According to r2SCAN+D3(BJ), Br4I3Cl (Imm2) (remark: doubtful: it relaxed to a cell whose proportions differ from the given one's by over 8%) has a bulk modulus of 10 GPa.